Computed values

Si(100)-(2×1)-H phase with all dimers doubly occupied as H–Si–Si–H, band of the Si-H stretch of SiH bonded to three Si (2 modes per cell) at the reacting site after the step Si-H* + CoCp2 → Si-C5H5* + CoH(C5H5), 1.2 nm² cell; r²SCAN+rVV10 (remark: the product may have lower forms); average bond length for the stretching mode 1.488 Å; Cartesian harmonic force constant k coupling the two atoms along their bond 16.4 eV/Å²
amorphous oxide with a metal composition of In:Ga:Zn = 3:1:1, O atom (bonded to 1 In, 1 Ga and 2 Zn; 3.53 Å from the defect) at interstitial H (charge -1; as H on metal; nearest metals Zn at 1.7 Å, In at 1.8 Å, Zn at 2.8 Å, Ga at 3.1 Å and In at 3.2 Å); r2SCAN (remark: such values missed their lab check; a learned potential made the glass; usually not the lowest form at this charge; the sign means little, as η is near 1); ¹⁷O NMR quadrupolar coupling parameter C_Q 2.03 MHz; quadrupole asymmetry parameter η 0.98
anion-doped polar o-HfO2 with 3.12% of the anion sites occupied by N and 1.56% of the O sites vacant as charge compensation, (111) film at +2% biaxial strain, Hf32O61N2 cell, lowest unconstrained path found for polarization reversal in 32 formula units; r²SCAN+rVV10; saddle-point volume per cation site 33.80 Å³; calculated band gap E_g (at the transition state) 4.19 eV
near-interfacial H_i defect in the a-HfO2/single-layer WS2 heterostructure, 6.0 Å into the amorphous HfO2 from interface 1, bonded to 1 O at charge +1, bonded to 2 Hf at charge -1; HSE06+D3(BJ) (remark: one site in one model); total spin magnetisation in charge state -1 0.00 Bohr magnetons; d(H–Hf), shortest bond of the H atom, q = -1 1.931 Å; IAO atomic charge of H for the defect in charge state -1 -0.27 e
monoclinic hafnium oxide in P21/c, no. 14, Nb–vacancy defect pair (Nb_Hf–Vac_O), charge -3, spin 1, on the O site with 3 Hf at a mean 2.08 Å, about C1 symmetry, nucleus: O with 2 Hf at 1.98 to 2.05 Å and 1 Nb at 2.17 Å, 2.17 Å from the atom with the most spin; HSE06 (remark: the ground state is unsure); integrated p spin density inside the atomic PAW sphere 0.004 electrons
Ga2O3 in the amorphous state, O atom (bonded to 3 Ga; 3.68 Å from the defect) at interstitial H (charge -1; as H on metal; nearest metals Ga at 1.6 Å, Ga at 2.5 Å, Ga at 3.0 Å, Ga at 3.2 Å and Ga at 3.3 Å); HSE06 on r²SCAN geometries (remark: such values missed their lab check; a learned potential made the glass; usually not the lowest form at this charge; includes a lasting rearrangement of the glass); ¹⁷O NMR quadrupolar coupling parameter C_Q 4.35 MHz
transition state of the gas-phase ligand exchange Ta(N(CH3)2)5 + SiH2Cl2 → TaH(N(CH3)2)4 + SiHCl2N(CH3)2, singlet path, step 1 of 2; ωB97X-D3(BJ); Ta-N bond length (bond that breaks during the reaction) 2.09 Å; Ta-N Mayer bond order (bond broken by the reaction) 0.94; Si-H bond length (bond that breaks during the reaction) 1.48 Å; Si-H Mayer bond order (bond broken by the reaction) 0.81; Ta-H internuclear distance for the bond formed in going from reactants to products 2.39 Å; MBO of the Ta–H bond that forms in the reaction 0.10
ordered Hf0.5Zr0.5O2 in Cmmm, no. 65, Ba dopant on a Hf site; DD-RSH-CAM (remark: this charge state isn't settled); nearest-neighbor Ba-O distance (charge state +2) 2.36 Å; Ba dopant offset from the lattice site at q = +2 0.60 Å; nearest-neighbor Ba-O distance (charge state +1) 2.38 Å; Ba dopant offset from the lattice site at q = +1 0.98 Å; nearest-neighbor Ba-O distance (charge state -1) 2.39 Å; Ba dopant offset from the lattice site at q = -1 0.44 Å
zinc-blende SiGe in F-43m, P on Ge's site next to Sb on Si's site, an ordered alloy, charge 0; r2SCAN (remark: such values missed their lab check; one k-point can split like atoms by about 0.3 eV); initial-state Si 2p core-level binding-energy shift relative to the perfect crystal, averaged over 3 atoms 2.6 Å from the defect center 0.25 eV; initial-state Ge 2p core-level binding-energy shift relative to the perfect crystal, averaged over 3 atoms 3.8 Å from the defect center 0.04 eV; initial-state Ge 2p core-level binding-energy shift relative to the perfect crystal, averaged over 2 atoms 3.9 Å from the defect center 0.12 eV; initial-state Ge 2p core-level binding-energy shift relative to the perfect crystal, averaged over 3 atoms 4.3 Å from the defect center -0.14 eV; initial-state Si 2p core-level binding-energy shift relative to the perfect crystal, averaged over 3 atoms 4.9 Å from the defect center -0.03 eV; defect-induced change in the 2p binding energy of one silicon atom 6.3 Å from the center of the defect (initial-state model, relative to the perfect crystal) -0.13 eV
product complex of the vapor-phase ligand redistribution WH(CH3)5 + SiH4 → WH2(CH3)4 + SiH3CH3, singlet; ωB97X-D3(BJ); Si-C internuclear distance for the bond formed in going from reactants to products 1.88 Å; MBO of the Si–C bond that forms in the reaction 1.09
amorphous ternary oxide containing indium and gallium in a mole ratio of 1 to 2, O atom (bonded to 3 In; 3.46 Å from the defect) at an O vacancy (charge 0; the missing O was bonded to 3 Ga; nearest metals Ga at 1.5 Å, In at 2.2 Å, Ga at 2.8 Å, Ga at 2.9 Å and Ga at 3.4 Å); r2SCAN (remark: not checked against measurements; a learned potential made the glass; with the core hole its sign may differ); O 1s XPS binding energy shift (initial-state approximation) referenced to the mean of all O sites in the defect-free film -0.67 eV; initial-state O 1s core-level binding energy shift relative to the same atom in the defect-free structure -0.56 eV
aqueous-phase oxidation by H2SO5 of the Si-H bond in silicon modeled as a Si(SiH3)(OH)2-H cluster, 3 further explicit waters, etchant at 1 mol/L, its parts already together, multistep oxidation; LC-ωPBE-D3(BJ)/SMD//B3LYP-D4 (remark: this method missed its lab check); free energy of the pre-reaction complex with respect to the isolated reactants at 25 °C 17.0 kJ/mol; ΔG_TS1 referenced to the separate reactants (Si–O bond making and H transfer, T = 25 °C) 57.5 kJ/mol; Gibbs free energy change for forming the intermediate adduct from the separated reactants at 25 °C 43.1 kJ/mol; Gibbs energy of the second transition state relative to the separated reactants, H–O forms, Si–H breaks, O–O breaks and 2 H transfers, 25 °C 107.8 kJ/mol; G_rel of the product complex (25 °C, reference: infinitely separated reactants) -452.4 kJ/mol
dissociation of adsorbed AlH2F into AlHF* and H* on Al-terminated Ni2Al3(10-11); harmonic transition-state theory on r²SCAN+rVV10//rev-vdW-DF2 (remark: the same calculation in rev-vdW-DF2 missed its lab check on barriers); log10(k_1/s⁻¹), forward step, T = 200 °C 8.0; log10(k_1/s⁻¹), forward step, T = 300 °C 8.8; log10(k_1/s⁻¹), forward step, T = 400 °C 9.5; lg(k_rev/s⁻¹) at 300 °C, site-normalised, unit coverages 8.8; log10 of the reactive uptake coefficient per gas-surface collision at T = 300 °C 0.0
bare Re(0001) surface, ordered monolayer of the phosphonic acid C4H11O3P (R-PO(OH)2 → RPO3H* + ½ H2, R = butyl); optB88-vdW on rev-vdW-DF2 geometries (remark: this kind of calculation missed its lab check); grafting density giving the lowest per-molecule energy (of 3.81, 4.36 and 5.08) 5.08 molecules/nm²
gaseous InMe2(dmp), name: (3-dimethylaminopropyl)dimethylindium (DADI); CCSD(T)//ωB97X-D3(BJ) (remark: not checked against measurements); vertical ionization energy 8.08 eV; adiabatic ionisation potential (AIP) 7.09 eV
InGaZnO4 in the amorphous state, Zn atom (with a share of the trapped electrons; neighbours O at 2.08, 2.08, 2.08 and 2.30 Å; nearest metal Zn at 2.53 Å; 1.79 Å from the defect) at an O vacancy with one H 3.5 Å away (charge -1; as H on metal; the missing O was bonded to 3 In and 1 Zn; the metals nearest to the vacant site are Zn at 1.5 Å, Zn at 1.7 Å, Zn at 1.8 Å, Zn at 2.4 Å and Zn at 3.2 Å); r2SCAN (remark: not checked against measurements; a learned potential made the glass; metals trap two of the electrons, and in HSE06 such forms are almost never as stable as charge +1; includes a lasting rearrangement of the glass; without the cell's charged background, about 0.2 eV higher per unit of positive charge; with the core hole its sign may differ); Zn 1s XPS binding energy shift (initial-state approximation) referenced to the mean of all Zn sites in the defect-free film 0.64 eV; initial-state Zn 1s core-level binding energy shift relative to the same atom in the defect-free structure 0.62 eV